Calculated properties

crystal & system & functional & remark & result \\
\hline
CH$_2$CH* dissociation to C$_2$H$_2$* + H* at the (211) surface of iridium & - & harmonic transition-state theory on r2SCAN+rVV10//rev-vdW-DF2 & the same calculation in rev-vdW-DF2 missed its lab check on barriers & base-10 logarithm of the forward reaction rate constant in s⁻¹ at 200 °C 8.5; base-10 logarithm of the forward reaction rate constant in s⁻¹ at 300 °C 9.3; base-10 logarithm of the forward reaction rate constant in s⁻¹ at 400 °C 9.8; log10 of the reverse reaction rate per site in s⁻¹ at unit coverages and 300 °C 3.5 \\
reaction Ru(cymene)(tmm)* → Ru(cyclo[C(CH(CH3)2)CHCHC(CH2)CHCH])(tmm)* + H* on Ru(0001) & cymene: p-cymene, tmm: trimethylenemethane & harmonic transition-state theory on RPBE//rev-vdW-DF2 & - & log10 of the reverse reaction rate per site in s⁻¹ at unit coverages and 300 °C -10.6; log₁₀ of the surface reaction probability per collision from the gas phase at 300 °C -16.5 \\
H interstitial at the coincidence-site interface between Si-terminated CoSi$_2$(111) and N-terminated WC-type TaN(0001) & one solute atom per 0.86 nm², matched at 7:12 surface cells, rotated by 10.9°, TaN strained by -2.2% and -2.2% & PBEsol & not checked against measurements; an idealized interface, with no sites tried inside the TaN; a lower structure may exist; the clean interface may be only metastable & segregation energy at the most stable site, relative to an interstitial site in bulk CoSi$_2$ (negative = favourable) -0.78 eV \\
amorphous In-Ga-Zn-O (In:Ga:Zn = 1:1:2) & O atom (bonded to 1 Ga and 2 Zn; 3.69 Å from the defect) at interstitial H (charge +1; as a hydroxyl; nearest metals Ga at 2.5 Å, Zn at 2.6 Å, Zn at 2.6 Å, Ga at 2.7 Å and In at 2.7 Å) & LAK on r2SCAN geometries & such values missed their lab check; a learned potential made the glass; the sign means little, as η is near 1 & ¹⁷O QCC (C_Q) -4.14 MHz \\
interstitial O$_2$ molecule in a-InGaO with In:Ga = 1:1 & at a site beside a void where it rests at charge 0 as a triplet O2 molecule, with O bonded to no metal, and O bonded to no metal & HSE06 & a learned potential made the glass; not checked against measurements, and a related check on crystals missed; one site in one model & E$_c$ − ε(0/2−) 0.52 eV; E$_c$ − ε(0/−) 0.54 eV; E$_c$ − ε(−/2−) 0.50 eV \\
amorphous In-Ga-Zn-O (In:Ga:Zn = 2:1:1) & O atom (bonded to 1 In, 1 Ga and 2 Zn; 2.81 Å from the defect) at interstitial H (charge -1; as a hydroxyl; nearest metals In at 2.6 Å, Zn at 2.6 Å, In at 2.6 Å, In at 2.6 Å and Zn at 2.7 Å) & LAK on r2SCAN geometries & such values missed their lab check; a learned potential made the glass; it may ionize in a larger cell; metals trap two of the electrons, and in HSE06 such forms are almost never as stable as charge +1 & ¹⁷O QCC (C_Q) 1.93 MHz \\
SrZrO$_3$ crystallized in a perovskite lattice & (001) film at +1% biaxial strain, space group Pnma, pseudocubic axes a ≤ b & PBEsol & the same calculation in r2SCAN+rVV10 missed its lab check; r2SCAN+rVV10 missed a lab check of how strain shifts anatase's soft mode & ω$_{soft}$ (E ∥ a) 131 1/cm; frequency of the soft mode polarized along b 131 1/cm; frequency of the c-polarised soft phonon 109 1/cm; fractional soft-mode contribution to ε$_{ion}$ along a 0.23; fractional soft-mode contribution to ε$_{ion}$ along b 0.23; relative weight of the soft mode in the phonon part of the permittivity (E ∥ c) 0.26 \\
MoCp adsorbed on Mo(110) precovered with 10.7 O per nm² & 1.12 nm² cell & rev-vdW-DF2 & this method missed its lab check on clean surfaces; the layer has a lower arrangement that the search missed; it binds differently on the clean surface & adsorption energy penalty vs. the clean surface (positive = weaker binding) 0.17 eV \\